Calculated properties

Q: What does r2SCAN meta-GGA give for interfacial diffusion of Si at the Rh(111)/TaN(0001) coincidence interface with N-terminated WC-type TaN (matched at 16:13 surface cells, rotated by 13.9°, TaN strained by 1.5% and 1.5%) (remark: this method missed its lab check; an idealized interface)?
A: The ΔE$_{seg}$ (reference: most stable solute site in bulk Rh, negative = segregation favored) is -0.28 eV.

Q: What does RPBE give for Ga diffusion along the Σ11 symmetric tilt grain boundary of fcc Rh with boundary plane (113) and tilt axis [1-10] (remark: the same calculation in r2SCAN missed its lab check)?
A: The ΔE$_{seg}$ (reference: most stable solute site in bulk Rh, negative = segregation favored) is -0.17 eV.

Task: estimate the RPBE result for migration of aluminum in the plane of the coincidence interface between Rh(111) and the Ti-terminated (111) face of TiN (matched at 16:13 surface cells, rotated by 13.9°, TiN strained by -0.4% and -0.4%) (remark: the same calculation in r2SCAN missed its lab check; an idealized interface; metastable, as the host can rebuild around the defect).
Answer: ΔE$_{seg}$ (reference: most stable solute site in bulk Rh, negative = segregation favored) -0.01 eV

Task: estimate the DFT (PBEsol) result for N diffusion along the coherent interface of Rh(111) with Ru(0001) (matched at 1:1 surface cells, rotated by 0°, Ru strained by -0.6% and -0.6%) (remark: the same calculation in r2SCAN missed its lab check; an idealized interface).
Answer: ΔE$_{seg}$ (reference: most stable solute site in bulk Rh, negative = segregation favored) -0.11 eV